Computed values

[r2SCAN on r2SCAN+rVV10 geometries] Ru(0001) (clean surface), surface Ru atom (bonded to 9 Ru, and to C of the adsorbate; 0.1 Å above the adsorbate-free surface's top heavy atom) beside the adsorbed product of the step Ni(CO)4 → Ni(CO)3* + CO*, areal coverage of 0.99 per square nanometer (remark: the product may have lower forms): Bader charge of Ru (ground state) = 0.07 e, Bader charge of Ru (with the core hole, counting its charge) = -0.24 e